First-principles data

According to r2SCAN on HSE06 geometries, a pair made of carbon substituting for oxygen and scandium substituting for hafnium in monoclinic hafnium(IV) oxide (charge +2, spin 1/2, on the O site with 3 Hf at a mean 2.08 Å, about C1 symmetry, nucleus: Hf with 7 O at 2.07 to 2.21 Å, 2.9 Å from the atom with the most spin) (remark: the isotropic part lacks core polarization) has a Hf-177 isotropic HFCC of 18.0 MHz and a ¹⁷⁷Hf dipolar HFC A_dip (A∥ = A_iso + 2A_dip) of 1.91 MHz.